Calculated properties

Q: What does DFT (PBEsol) give for Al2 Co3 Ge2 (No. 71) (using the Co3Ga2Ge2 cell parameters)?
A: The lowest zone-center optical phonon frequency (negative if imaginary) is 106.1 1/cm.

Task: estimate the DFT (PBEsol) result for As2 Ga2 In1 N1 (No. 44).
Answer: lowest zone-center optical phonon frequency (negative if imaginary) 54.14 1/cm